DFT results

pristine Ru(0001), surface Ru atom (bonded to 9 Ru, and to C of the adsorbate; level with the adsorbate-free surface's top heavy atom; one of 3 alike) beside the adsorbed product of the step InMe3 → InMe2* + Me*, coverage 0.99 × 10¹⁴ cm⁻² by r²SCAN ΔSCF on r²SCAN+rVV10 geometries (remark: its lab check passed, but had no case like this; the product may have lower forms) → core-level Ru 3d5/2 binding energy (from the Fermi level, calibrated to one measured line) 279.78 eV, core-level Ru 3d5/2 binding-energy shift (relative to the substrate's own line) -0.21 eV, initial-state part of the Ru 3d5/2 shift (relative to the substrate's own line) -0.16 eV, final-state (screening) part of the Ru 3d5/2 shift (relative to the substrate's own line) -0.05 eV